Computed values

1. Al2 Pt1 Ru1 (space group P4/mmm): r2SCAN enthalpy of formation -1.01 eV atom⁻¹
2. NiAs-type RhBi: PBE total magnetic moment per atom 0.00 μB/atom
3. Ca1 Hf2 Li1 Sn2 (space group P-4m2), (111) slab: PBE work function φ 3.40 eV
4. Ba2 Pd2 Sr1 (space group R-3): r2SCAN D_calc 5.57 g/cc, energy of cohesion 3.33 eV atom⁻¹, density of states at the Fermi energy 0.48 per eV per atom